DFT results

HZO (#7), pair made of W incorporated on the Hf sublattice and an O vacancy defect (W<sub>Hf</sub>–v<sub>O</sub>), polar orthorhombic phase, Hf and Zr in alternate (001) planes, charge -1, spin 1/2, on the O site with 1 Hf and 2 Zr at a mean 2.11 Å, about C1 symmetry, nucleus: Zr with 7 O at 2.03 to 2.32 Å, 3.44 Å from the atom with the most spin | PBEsol on HSE06 geometries (remark: hardly checked against measurements for such a metal; this charge is never the stable one; the ground state is unsure; the isotropic part is numerically unsure by about 3 MHz; the isotropic part lacks core polarization) | ⁹¹Zr Fermi contact term A<sub>iso</sub>: -8.38 MHz
monoclinic zirconia (#14), pair made of Ti incorporated on the Zr sublattice and an O vacancy defect (Ti<sub>Zr</sub>–v<sub>O</sub>), charge +1, spin 1/2, on the O site with 3 Zr at a mean 2.09 Å, about C1 symmetry, nucleus: Zr with 7 O at 2.07 to 2.31 Å, 3.34 Å from the atom with the most spin | PBEsol on HSE06 geometries (remark: hardly checked against measurements for such a metal; the isotropic part is numerically unsure by about 3 MHz; the isotropic part lacks core polarization) | ⁹¹Zr Fermi contact term A<sub>iso</sub>: -8.91 MHz
2H-aluminum nitride, pair made of Si incorporated on the Al sublattice and Zr incorporated on the Al sublattice (Si<sub>Al</sub>–Zr<sub>Al</sub>), charge 0, spin 1, about C1 symmetry, nucleus: Zr with 5 N at 2.12 to 2.67 Å, part of the defect and with the most spin | r2SCAN on HSE06 geometries (remark: hardly checked against measurements for such a metal; much of the isotropic part may be the PAW potential's error; the isotropic part is numerically unsure by about 3 MHz; the orbital term is left out, and may be large; the isotropic part lacks core polarization; in a test radical the isotropic part was over 25% off the all-electron value) | ⁹¹Zr Fermi contact term A<sub>iso</sub>: 49.3 MHz
ZrSiO4 (I41/amd), Al on Si's site next to F on O's site, charge -1, spin 1/2, about Cs symmetry, nucleus: Zr with 7 O at 2.16 to 2.34 Å and 1 F at 2.25 Å, with the most spin | HSE (remark: hardly checked against measurements for such a metal; much of the isotropic part may be the PAW potential's error; the isotropic part is numerically unsure by about 3 MHz; the orbital term is left out, and may be large; the isotropic part lacks core polarization) | ⁹¹Zr Fermi contact term A<sub>iso</sub>: 167 MHz